Simulation summary

LiScSTe (space group No. 25), -3% (001) biaxial strain, out-of-plane dimension fixed | PBE | calculated Eg 0.00 eV
W2MoReS8 (space group No. 156) | GFN1-xTB (tight binding) (remark: doubtful: it relaxed to a cell whose proportions differ from the given one's by over 8%) | volume 17.3 Å^3/atom
EuZrO2S (space group No. 123) | PBEsol | calculated Eg 0.00 eV
Cs2PbSnF6 (space group No. 123) | SevenNet-0 (machine-learned potential) | formation energy -2.48 eV/atom
InAlPAs (space group No. 25) | MACE-MPA-0 (machine-learned potential) | volume 24.8 Å^3/atom
Sr3Hf2ZrO9 (space group P4/mmm), +3% biaxial strain in the (001) plane, other dimensions held | PBEsol | calculated min. direct gap 3.555 eV
SrFe2ZrO6 (space group No. 123) | r²SCAN+rVV10 | magnetic moment per atom 0.74 μB/atom
CdMnSe2 (space group No. 166) | PBEsol | a 3.862 Å | lattice parameter c 19.18 Å | crystallographic density Dx 6.541 g/cm3 | ⟨dNN⟩ 2.708 Å | shortest Cd–X distance (X in the first shell) 2.819 Å | largest Cd–ligand distance in the first coordination shell 2.819 Å